First-principles data

Sb16Se3 in R-3m / r2SCAN+rVV10 / mean Bader charge on antimony atoms: 0.13 e / mean Bader charge on selenium atoms: -0.68 e
Cs2MoAs2O9 in P-1 / r2SCAN meta-GGA / average Bader volume of Cs: 36.4 Å^3 / average Bader volume of Mo: 8.9 Å^3 / average Bader volume of As: 7.9 Å^3 / average Bader volume of O: 16.7 Å^3
KAgSO4 in P63 / HSE06 hybrid DFT / calculated smallest direct gap: 4.91 eV / calculated Eg^SOC: 4.38 eV
Au4InBi in F-43m / r2SCAN meta-GGA / abs. cross section per particle volume (small sphere in water, 400–700 nm): 11 μm²/μm³ / abs. cross section per particle volume (small sphere in water, 700–1350 nm): 6.2 μm²/μm³
MgEr2Se4 in Fd-3m / r2SCAN+rVV10 / elastic modulus c11: 79.5 GPa / elastic modulus c12: 51.0 GPa / elastic modulus c44: 28.7 GPa
PaPb2Cs3Se6 in C2/m / r2SCAN+rVV10 / calculated band gap: 1.61 eV
Mn3Co2S8 in C2/m / r2SCAN meta-GGA / band gap pressure coefficient: -39.4 meV/GPa / calculated dE_g/d ln V: 1.94 eV / calculated direct-gap volume deformation potential aV: 1.92 eV / d ln M/d ln V: 0.35 / bulk modulus (K): 49.2 GPa
GaYSi in P6_3/mmc / r2SCAN meta-GGA / electron occupation of the 3p subshell per silicon atom: 2.9 / occupied Si 3p band center relative to the Fermi level: -4.06 eV
Er4Na5Si4O16F in I-4 / r2SCAN meta-GGA / elastic modulus c16: -8.5 GPa
Ti5Cr5La9CaO30 in P1 / r2SCAN+U / effective mass of electrons: 21.00 m0
TaGe in Immm / r2SCAN meta-GGA / elastic modulus c11: 215 GPa / elastic modulus c12: 91.5 GPa / elastic modulus c13: 117 GPa / elastic modulus c22: 297 GPa / elastic modulus c23: 144 GPa / elastic modulus c33: 406 GPa
Sc5Ge2Bi2 in Cmce / r2SCAN meta-GGA / N(EF) with SOC: 0.67 per eV per atom